Q: What does r2SCAN meta-GGA give for CaYCu3 (Cmcm)?
A: The spread of the superconducting gap over the Fermi surface in r2SCAN, with any correction for spin-orbit coupling is 90 %, the London penetration depth without defects in r2SCAN, with any correction for spin-orbit coupling is 57 nm, the coherence length without defects in r2SCAN, with any correction for spin-orbit coupling is 544 nm, the product of λ and the phonons' mean square energy is 80.6 meV² and the logarithmic mean energy of the phonons that couple in r2SCAN, with any correction for spin-orbit coupling is 9.4 meV.

Task: estimate the r2SCAN meta-GGA result for MgZr4N5 (I4/m).
Answer: spread of the superconducting gap over the Fermi surface in r2SCAN, with any correction for spin-orbit coupling 83 %, London penetration depth without defects in r2SCAN, with any correction for spin-orbit coupling 41 nm, coherence length without defects in r2SCAN, with any correction for spin-orbit coupling 338 nm, product of λ and the phonons' mean square energy in r2SCAN, with any correction for spin-orbit coupling 892 meV², logarithmic mean energy of the phonons that couple in r2SCAN, with any correction for spin-orbit coupling 33.9 meV and thermodynamic critical field at 0 K 18 mT

Task: estimate the r2SCAN meta-GGA result for In (I4/mmm).
Answer: spread of the superconducting gap over the Fermi surface in r2SCAN, with any correction for spin-orbit coupling 36 %, London penetration depth without defects in r2SCAN, with any correction for spin-orbit coupling 27 nm, coherence length without defects in r2SCAN, with any correction for spin-orbit coupling 230 nm, product of λ and the phonons' mean square energy in r2SCAN, with any correction for spin-orbit coupling 52 meV² and logarithmic mean energy of the phonons that couple in r2SCAN, with any correction for spin-orbit coupling 5.0 meV

Task: estimate the r2SCAN meta-GGA result for Mg2Zr4O (C2/m).
Answer: spread of the superconducting gap over the Fermi surface in r2SCAN, with any correction for spin-orbit coupling 93 %, London penetration depth without defects in r2SCAN, with any correction for spin-orbit coupling 89 nm, coherence length without defects in r2SCAN, with any correction for spin-orbit coupling 129 nm, product of λ and the phonons' mean square energy in r2SCAN, with any correction for spin-orbit coupling 201 meV², logarithmic mean energy of the phonons that couple in r2SCAN, with any correction for spin-orbit coupling 15.0 meV and depairing current density without defects 9.9 MA/cm²

Q: What does r2SCAN meta-GGA give for TiNb5C5 (C2/m)?
A: The spread of the superconducting gap over the Fermi surface in r2SCAN, with any correction for spin-orbit coupling is 80 %, the London penetration depth without defects in r2SCAN, with any correction for spin-orbit coupling is 67 nm, the coherence length without defects in r2SCAN, with any correction for spin-orbit coupling is 229 nm, the product of λ and the phonons' mean square energy in r2SCAN, with any correction for spin-orbit coupling is 885 meV², the logarithmic mean energy of the phonons that couple in r2SCAN, with any correction for spin-orbit coupling is 30.8 meV and the depairing current density without defects is 9.9 MA/cm².

Q: What does r2SCAN meta-GGA give for Sc5Rh15B (P4/mmm)?
A: The spread of the superconducting gap over the Fermi surface in r2SCAN, with any correction for spin-orbit coupling is 67 %, the London penetration depth without defects in r2SCAN, with any correction for spin-orbit coupling is 57 nm, the coherence length without defects in r2SCAN, with any correction for spin-orbit coupling is 349 nm, the product of λ and the phonons' mean square energy in r2SCAN, with any correction for spin-orbit coupling is 160 meV² and the logarithmic mean energy of the phonons that couple is 15.6 meV.

Q: What does r2SCAN meta-GGA give for Zr3NbC4 (R-3m)?
A: The spread of the superconducting gap over the Fermi surface in r2SCAN, with any correction for spin-orbit coupling is 31 %, the London penetration depth without defects is 59 nm, the coherence length without defects in r2SCAN, with any correction for spin-orbit coupling is 94 nm, the product of λ and the phonons' mean square energy in r2SCAN, with any correction for spin-orbit coupling is 1145 meV² and the logarithmic mean energy of the phonons that couple in r2SCAN, with any correction for spin-orbit coupling is 30.5 meV.

Q: What does r2SCAN meta-GGA give for CaGe3 (I4/mmm)?
A: The spread of the superconducting gap over the Fermi surface in r2SCAN, with any correction for spin-orbit coupling is 22 %, the London penetration depth without defects in r2SCAN, with any correction for spin-orbit coupling is 58 nm, the coherence length without defects in r2SCAN, with any correction for spin-orbit coupling is 66 nm, the product of λ and the phonons' mean square energy in r2SCAN, with any correction for spin-orbit coupling is 168 meV² and the logarithmic mean energy of the phonons that couple in r2SCAN, with any correction for spin-orbit coupling is 10.8 meV.

Task: estimate the r2SCAN meta-GGA result for BaAgGa6 (P4/mmm).
Answer: spread of the superconducting gap over the Fermi surface in r2SCAN, with any correction for spin-orbit coupling 37 %, London penetration depth without defects in r2SCAN, with any correction for spin-orbit coupling 51 nm, coherence length without defects in r2SCAN, with any correction for spin-orbit coupling 546 nm, product of λ and the phonons' mean square energy in r2SCAN, with any correction for spin-orbit coupling 106 meV² and logarithmic mean energy of the phonons that couple in r2SCAN, with any correction for spin-orbit coupling 10.3 meV

Q: What does r2SCAN meta-GGA give for indium(I) selenide (In2Se) (P-3m1)?
A: The spread of the superconducting gap over the Fermi surface in r2SCAN, with any correction for spin-orbit coupling is 29 %, the London penetration depth without defects in r2SCAN, with any correction for spin-orbit coupling is 55 nm, the coherence length without defects in r2SCAN, with any correction for spin-orbit coupling is 301 nm, the product of λ and the phonons' mean square energy in r2SCAN, with any correction for spin-orbit coupling is 65 meV², the logarithmic mean energy of the phonons that couple in r2SCAN, with any correction for spin-orbit coupling is 8.2 meV and the depairing current density without defects is 10.9 MA/cm².

Q: What does r2SCAN meta-GGA give for Zr2BN (Cmcm)?
A: The spread of the superconducting gap over the Fermi surface in r2SCAN, with any correction for spin-orbit coupling is 113 %, the London penetration depth without defects in r2SCAN, with any correction for spin-orbit coupling is 62 nm, the coherence length without defects is 476 nm, the product of λ and the phonons' mean square energy in r2SCAN, with any correction for spin-orbit coupling is 740 meV² and the logarithmic mean energy of the phonons that couple in r2SCAN, with any correction for spin-orbit coupling is 30.2 meV.

Task: estimate the r2SCAN meta-GGA result for Pr12MgNi6 (Im-3).
Answer: spread of the superconducting gap over the Fermi surface in r2SCAN, with any correction for spin-orbit coupling 26 %, London penetration depth without defects in r2SCAN, with any correction for spin-orbit coupling 116 nm, coherence length without defects in r2SCAN, with any correction for spin-orbit coupling 137 nm, product of λ and the phonons' mean square energy in r2SCAN, with any correction for spin-orbit coupling 63 meV² and logarithmic mean energy of the phonons that couple 8.2 meV

Task: estimate the r2SCAN meta-GGA result for Y2NiGaGe5 (Amm2).
Answer: spread of the superconducting gap over the Fermi surface in r2SCAN, with any correction for spin-orbit coupling 65 %, London penetration depth without defects 59 nm, coherence length without defects in r2SCAN, with any correction for spin-orbit coupling 223 nm, product of λ and the phonons' mean square energy in r2SCAN, with any correction for spin-orbit coupling 148 meV² and logarithmic mean energy of the phonons that couple in r2SCAN, with any correction for spin-orbit coupling 13.2 meV

Task: estimate the r2SCAN meta-GGA result for In3Se4 (R-3m).
Answer: spread of the superconducting gap over the Fermi surface in r2SCAN, with any correction for spin-orbit coupling 59 %, London penetration depth without defects in r2SCAN, with any correction for spin-orbit coupling 78 nm, coherence length without defects in r2SCAN, with any correction for spin-orbit coupling 363 nm, product of λ and the phonons' mean square energy in r2SCAN, with any correction for spin-orbit coupling 60 meV² and logarithmic mean energy of the phonons that couple 6.5 meV

Q: What does r2SCAN meta-GGA give for ScZr3N4 (Pm-3m)?
A: The spread of the superconducting gap over the Fermi surface in r2SCAN, with any correction for spin-orbit coupling is 58 %, the London penetration depth without defects in r2SCAN, with any correction for spin-orbit coupling is 32 nm, the coherence length without defects in r2SCAN, with any correction for spin-orbit coupling is 150 nm, the product of λ and the phonons' mean square energy in r2SCAN, with any correction for spin-orbit coupling is 1085 meV² and the logarithmic mean energy of the phonons that couple is 34.7 meV.

Q: What does r2SCAN meta-GGA give for Nb4SiC3 MAX phase?
A: The spread of the superconducting gap over the Fermi surface in r2SCAN, with any correction for spin-orbit coupling is 21 %, the London penetration depth without defects in r2SCAN, with any correction for spin-orbit coupling is 64 nm, the coherence length without defects in r2SCAN, with any correction for spin-orbit coupling is 30 nm, the product of λ and the phonons' mean square energy in r2SCAN, with any correction for spin-orbit coupling is 1116 meV² and the logarithmic mean energy of the phonons that couple in r2SCAN, with any correction for spin-orbit coupling is 24.8 meV.

Q: What does r2SCAN meta-GGA give for MgNi6ZnN2 (Fm-3m)?
A: The spread of the superconducting gap over the Fermi surface in r2SCAN, with any correction for spin-orbit coupling is 89 %, the London penetration depth without defects in r2SCAN, with any correction for spin-orbit coupling is 81 nm, the coherence length without defects in r2SCAN, with any correction for spin-orbit coupling is 17 nm, the product of λ and the phonons' mean square energy in r2SCAN, with any correction for spin-orbit coupling is 475 meV² and the logarithmic mean energy of the phonons that couple in r2SCAN, with any correction for spin-orbit coupling is 13.8 meV.

Q: What does r2SCAN meta-GGA give for dimolybdenum carbide (Mo2C) (P-31m)?
A: The spread of the superconducting gap over the Fermi surface in r2SCAN, with any correction for spin-orbit coupling is 30 %, the London penetration depth without defects in r2SCAN, with any correction for spin-orbit coupling is 60 nm, the coherence length without defects in r2SCAN, with any correction for spin-orbit coupling is 17 nm, the product of λ and the phonons' mean square energy in r2SCAN, with any correction for spin-orbit coupling is 1064 meV² and the logarithmic mean energy of the phonons that couple in r2SCAN, with any correction for spin-orbit coupling is 21.5 meV.

Q: What does r2SCAN meta-GGA give for Nb4CoP (P4/mcc)?
A: The spread of the superconducting gap over the Fermi surface in r2SCAN, with any correction for spin-orbit coupling is 27 %, the London penetration depth without defects in r2SCAN, with any correction for spin-orbit coupling is 104 nm, the coherence length without defects in r2SCAN, with any correction for spin-orbit coupling is 70 nm, the product of λ and the phonons' mean square energy in r2SCAN, with any correction for spin-orbit coupling is 277 meV² and the logarithmic mean energy of the phonons that couple in r2SCAN, with any correction for spin-orbit coupling is 19.9 meV.

Task: estimate the r2SCAN meta-GGA result for Nb2Se (P4/nmm).
Answer: spread of the superconducting gap over the Fermi surface in r2SCAN, with any correction for spin-orbit coupling 66 %, London penetration depth without defects in r2SCAN, with any correction for spin-orbit coupling 94 nm, coherence length without defects 32.3 nm, product of λ and the phonons' mean square energy in r2SCAN, with any correction for spin-orbit coupling 235 meV² and logarithmic mean energy of the phonons that couple in r2SCAN, with any correction for spin-orbit coupling 12.0 meV

Task: estimate the r2SCAN meta-GGA result for VCrB2 (Amm2).
Answer: spread of the superconducting gap over the Fermi surface in r2SCAN, with any correction for spin-orbit coupling 57 %, London penetration depth without defects 48 nm, coherence length without defects in r2SCAN, with any correction for spin-orbit coupling 166 nm, product of λ and the phonons' mean square energy in r2SCAN, with any correction for spin-orbit coupling 1010 meV² and logarithmic mean energy of the phonons that couple in r2SCAN, with any correction for spin-orbit coupling 39.1 meV

Task: estimate the r2SCAN meta-GGA result for InTi3N2 (P63/mmc).
Answer: spread of the superconducting gap over the Fermi surface in r2SCAN, with any correction for spin-orbit coupling 46 %, London penetration depth without defects 90 nm, coherence length without defects in r2SCAN, with any correction for spin-orbit coupling 29 nm, product of λ and the phonons' mean square energy in r2SCAN, with any correction for spin-orbit coupling 1093 meV² and logarithmic mean energy of the phonons that couple in r2SCAN, with any correction for spin-orbit coupling 32.6 meV

Task: estimate the r2SCAN meta-GGA result for Sc2ZrCo (Pnma).
Answer: spread of the superconducting gap over the Fermi surface in r2SCAN, with any correction for spin-orbit coupling 67 %, London penetration depth without defects in r2SCAN, with any correction for spin-orbit coupling 133 nm, coherence length without defects in r2SCAN, with any correction for spin-orbit coupling 29 nm, product of λ and the phonons' mean square energy in r2SCAN, with any correction for spin-orbit coupling 155 meV² and logarithmic mean energy of the phonons that couple in r2SCAN, with any correction for spin-orbit coupling 10.8 meV

Q: What does r2SCAN meta-GGA give for In3S4 (C2/m)?
A: The spread of the superconducting gap over the Fermi surface in r2SCAN, with any correction for spin-orbit coupling is 29 %, the London penetration depth without defects in r2SCAN, with any correction for spin-orbit coupling is 75 nm, the coherence length without defects in r2SCAN, with any correction for spin-orbit coupling is 213 nm, the product of λ and the phonons' mean square energy in r2SCAN, with any correction for spin-orbit coupling is 210 meV² and the logarithmic mean energy of the phonons that couple in r2SCAN, with any correction for spin-orbit coupling is 14.7 meV.